DFT results

Within r²SCAN+U, K2CoNpO6 in I4/mmm is found to have an electron density of states mass of 49 m_e, an effective density of conduction states at 300 K of 8.6e+21 per cm³, a distance to the next conduction band of its spin of 0.00 eV, a hole mass of 2.4 m_e, a hole density of states mass of 6.5 m_e and an effective density of valence states at 300 K of 4.1e+20 per cm³.